ωB97M-V/SMD//B3LYP-D4 predicts that the aqueous cleavage of the Si-N bond of Si(NHSiH3)2(NH2)-NHSiH3 (a cluster model of silicon nitride) by F⁻ (3 further explicit waters, etchant at 1 mol/L, associative path) (remark: this method missed its lab check; the change with temperature is unreliable; ωB97M-V's Si-N barriers are far below those from measured etch rates) has a Gibbs energy barrier at 80 °C (largest rise from the reactants or any minimum reached first) of 89.7 kJ/mol and a log10 of the Eyring rate per bond in s⁻¹ (80 °C, 1 mol/L of etchant) of -0.4.

ωB97M-V/SMD//B3LYP-D4 predicts that aqueous-phase scission of the germanium–silicon bond in GeH2(SiH3)-SiH3 (a molecular model for SiGe) by the H2F3⁻ ion (explicit solvation by 3 extra waters, 1 molar etchant, direct channel, not via an adduct) (remark: this method missed its lab check; the change with temperature is unreliable; ωB97M-V's barriers for Ge and SiGe are far above those from measured etch rates) has a Gibbs energy barrier at 80 °C (largest rise from the reactants or any minimum reached first) of 178.7 kJ/mol and a log10 of the Eyring rate per bond in s⁻¹ (80 °C, 1 mol/L of etchant) of -13.6.

ωB97M-V/SMD//B3LYP-D4 predicts that the aqueous cleavage of the Si-N bond of Si(NH2)2(OH)-N(SiH3)2 (a cluster model of silicon nitride) by HF with H3O⁺ (3 further explicit waters, etchant at 1 mol/L, its parts already together, associative path) (remark: this method missed its lab check; the change with temperature is unreliable; probably overstates the barrier, as another protonated group would leave first; ωB97M-V's Si-N barriers are far below those from measured etch rates) has a Gibbs energy barrier at 80 °C (largest rise from the reactants or any minimum reached first) of 45.1 kJ/mol and a log10 of the Eyring rate per bond in s⁻¹ (80 °C, 1 mol/L of preassociated etchant) of 6.2.

ωB97M-V/SMD//B3LYP-D4 gives the aqueous cleavage of the Si-O bond of Si(OH)2-O in the ring Si(OH)2O(SiH2O)4 (a cluster model of SiO2) by H3PO4 (3 further explicit waters, etchant at 1 mol/L, associative path) (remark: this method missed its lab check; the change with temperature is unreliable) a Gibbs energy barrier at 80 °C (largest rise from the reactants or any minimum reached first) of 77.4 kJ/mol, a log10 of the Eyring rate per bond in s⁻¹ (80 °C, 1 mol/L of etchant) of 1.4, a Gibbs energy barrier at 160 °C (largest rise from the reactants or any minimum reached first) of 96.1 kJ/mol and a log10 of the Eyring rate per bond in s⁻¹ (160 °C, 1 mol/L of etchant) of 1.4.

ωB97M-V/SMD//B3LYP-D4 gives the rupture of the Si–N linkage upon HF2⁻ attack on Si(OH)3–NHSiH3 (a molecular model of silicon nitride) in aqueous media (with 3 extra explicit water molecules and 1 M etchant, via an associative route) (remark: this method missed its lab check; the change with temperature is unreliable; ωB97M-V's Si-N barriers are far below those from measured etch rates) a Gibbs energy barrier at 80 °C (largest rise from the reactants or any minimum reached first) of 69.0 kJ/mol and a log10 of the Eyring rate per bond in s⁻¹ (80 °C, 1 mol/L of etchant) of 2.7.

ωB97M-V/SMD//B3LYP-D4 gives the cleavage of the Sc–O bond by aqueous F⁻ in the Sc(OH)F(H2O)-OSc(OH)2(H2O) cluster model of Sc2O3 (3 additional explicit water molecules, 1 M etchant, pathway in which the metal first binds the incoming group) (remark: this method missed its lab check; the change with temperature is unreliable; the metal has fewer neighbors than in many solids, so may react far more easily than its film; the metal may hold too few waters; ωB97M-V's barriers on metals are below measured ones; forms with a further bridge, which can be much lower, were left out) a Gibbs energy barrier at 80 °C (largest rise from the reactants or any minimum reached first) of 53.9 kJ/mol and a log10 of the Eyring rate per bond in s⁻¹ (80 °C, 1 mol/L of etchant) of 4.9.

ωB97M-V/SMD//B3LYP-D4 gives the aqueous cleavage of the Zn-O bond of Zn(OH)(H2O)2-OZn(OH)(H2O)2 (a cluster model of an oxide of In, Ga, Zn or Sn, such as IGZO or ITO) by Cl⁻ (3 additional explicit water molecules, 1 M etchant, pathway in which the metal first binds the incoming group) (remark: this method missed its lab check; the change with temperature is unreliable; the metal has fewer neighbors than in many solids, so may react far more easily than its film; the metal may hold too few waters; ωB97M-V's barriers on metals are below measured ones; forms with a further bridge, which can be much lower, were left out) a Gibbs energy barrier at 80 °C (largest rise from the reactants or any minimum reached first) of 37.4 kJ/mol and a log10 of the Eyring rate per bond in s⁻¹ (80 °C, 1 mol/L of etchant) of 7.3.

ωB97M-V/SMD//B3LYP-D4 predicts that the aqueous cleavage of the Si-N bond of Si(NHSiH3)3-NH2 (a cluster model of silicon nitride) by H2SO4 (3 further explicit waters, etchant at 1 mol/L, its parts already together, associative path) (remark: this method missed its lab check; the change with temperature is unreliable; ωB97M-V's Si-N barriers are far below those from measured etch rates) has a Gibbs energy barrier at 80 °C (largest rise from the reactants or any minimum reached first) of 33.9 kJ/mol, a log10 of the Eyring rate per bond in s⁻¹ (80 °C, 1 mol/L of preassociated etchant) of 7.8, a Gibbs energy barrier at 160 °C (largest rise from the reactants or any minimum reached first) of 38.0 kJ/mol and a log10 of the Eyring rate per bond in s⁻¹ (160 °C, 1 mol/L of preassociated etchant) of 8.4.

ωB97M-V/SMD//B3LYP-D4 gives the aqueous cleavage of the Ti-O bond of Ti(OH)3-OTi(OH)3 (a cluster model of TiO2) by Cl⁻ (3 further explicit waters, etchant at 1 mol/L, a path on which the metal first binds the new group) (remark: this method missed its lab check; the change with temperature is unreliable; the metal has fewer neighbors than in many solids, so may react far more easily than its film; the metal may hold too few waters; ωB97M-V's barriers on metals are below measured ones; forms with a further bridge, which can be much lower, were left out) a Gibbs energy barrier at 80 °C (largest rise from the reactants or any minimum reached first) of 69.6 kJ/mol and a log10 of the Eyring rate per bond in s⁻¹ (80 °C, 1 mol/L of etchant) of 2.6.

ωB97M-V/SMD//B3LYP-D4 predicts that acid hydrolysis of the Y–O bond in the Y2O3 cluster model YCl2(H2O)-OY(OH)2(H2O) by aqueous H3O⁺ (reactants plus 3 explicit H2O, etchant conc. 1 M, hydrolysis route) (remark: this method missed its lab check; the change with temperature is unreliable; the metal has fewer neighbors than in many solids, so may react far more easily than its film; the metal may hold too few waters; ωB97M-V's barriers on metals are below measured ones; forms with a further bridge, which can be much lower, were left out) has a Gibbs energy barrier at 80 °C (largest rise from the reactants or any minimum reached first) of 61.0 kJ/mol, a log10 of the Eyring rate per bond in s⁻¹ (80 °C, 1 mol/L of etchant) of 3.8, a Gibbs energy barrier at 160 °C (largest rise from the reactants or any minimum reached first) of 63.8 kJ/mol and a log10 of the Eyring rate per bond in s⁻¹ (160 °C, 1 mol/L of etchant) of 5.3.

ωB97M-V/SMD//B3LYP-D4 predicts that the aqueous oxidation of the Si-H bond of SiH(GeH3)F-H (a cluster model of SiGe) by H2O2 (3 further explicit waters, etchant at 1 mol/L, multistep oxidation) (remark: this method missed its lab check; the change with temperature is unreliable) has a Gibbs energy barrier at 80 °C (largest rise from the reactants or any minimum reached first) of 113.9 kJ/mol and a log10 of the Eyring rate per bond in s⁻¹ (80 °C, 1 mol/L of etchant) of -4.0.

ωB97M-V/SMD//B3LYP-D4 gives the aqueous cleavage of the Si-N bond of Si(NH2)2F-NHSiH3 (a cluster model of silicon nitride) by NH2OH (by its O) (with 3 extra explicit water molecules and 1 M etchant, via an associative route) (remark: this method missed its lab check; the change with temperature is unreliable; probably overstates the barrier, as another protonated group would leave first; ωB97M-V's Si-N barriers are far below those from measured etch rates) a Gibbs energy barrier at 80 °C (largest rise from the reactants or any minimum reached first) of 61.6 kJ/mol and a log10 of the Eyring rate per bond in s⁻¹ (80 °C, 1 mol/L of etchant) of 3.8.

ωB97M-V/SMD//B3LYP-D4 gives the aqueous cleavage of the Si-O bond of Si(OH)2-O in the ring Si(OH)2O(SiH2O)4 (a cluster model of SiO2) by water (helped by H3PO4) (with 3 extra explicit water molecules and 1 M etchant, via an associative route) (remark: this method missed its lab check; the change with temperature is unreliable) a Gibbs energy barrier at 80 °C (largest rise from the reactants or any minimum reached first) of 101.3 kJ/mol, a log10 of the Eyring rate per bond in s⁻¹ (80 °C, 1 mol/L of etchant) of -2.1, a Gibbs energy barrier at 160 °C (largest rise from the reactants or any minimum reached first) of 119.3 kJ/mol and a log10 of the Eyring rate per bond in s⁻¹ (160 °C, 1 mol/L of etchant) of -1.4.

ωB97M-V/SMD//B3LYP-D4 predicts that H3PO4-induced splitting of Ga(OH)2(H2O)-NH2 (GaN model cluster) at its Ga–N bond under aqueous conditions (3 additional explicit water molecules, 1 M etchant, pathway in which the metal first binds the incoming group) (remark: this method missed its lab check; the change with temperature is unreliable; the metal has fewer neighbors than in many solids, so may react far more easily than its film; the metal may hold too few waters; ωB97M-V's barriers on metals are below measured ones) has a Gibbs energy barrier at 80 °C (largest rise from the reactants or any minimum reached first) of 50.3 kJ/mol, a log10 of the Eyring rate per bond in s⁻¹ (80 °C, 1 mol/L of etchant) of 5.4, a Gibbs energy barrier at 160 °C (largest rise from the reactants or any minimum reached first) of 55.2 kJ/mol and a log10 of the Eyring rate per bond in s⁻¹ (160 °C, 1 mol/L of etchant) of 6.3.

ωB97M-V/SMD//B3LYP-D4 predicts that NH3-induced splitting of Al(OH)2(H2O)-NHAl(OH)2(H2O) (AlN model cluster) at its Al–N bond under aqueous conditions (3 additional explicit water molecules, 1 M etchant, pathway in which the metal first binds the incoming group) (remark: this method missed its lab check; the change with temperature is unreliable; the metal has fewer neighbors than in many solids, so may react far more easily than its film; the metal may hold too few waters; ωB97M-V's barriers on metals are below measured ones; forms with a further bridge, which can be much lower, were left out) has a Gibbs energy barrier at 80 °C (largest rise from the reactants or any minimum reached first) of 66.8 kJ/mol and a log10 of the Eyring rate per bond in s⁻¹ (80 °C, 1 mol/L of etchant) of 3.0.

ωB97M-V/SMD//B3LYP-D4 gives the reaction of NH2OH, via its O atom, with the MoO3 cluster model MoO2(OH)-OMoO2OH that breaks the Mo–O bond in aqueous solution (3 additional explicit water molecules, 1 M etchant, pathway in which the metal first binds the incoming group) (remark: this method missed its lab check; the change with temperature is unreliable; rough, as its top isn't a saddle; the metal has fewer neighbors than in many solids, so may react far more easily than its film; the metal may hold too few waters; ωB97M-V's barriers on metals are below measured ones; forms with a further bridge, which can be much lower, were left out) a Gibbs energy barrier at 80 °C (largest rise from the reactants or any minimum reached first) of 43.5 kJ/mol and a log10 of the Eyring rate per bond in s⁻¹ (80 °C, 1 mol/L of etchant) of 6.4.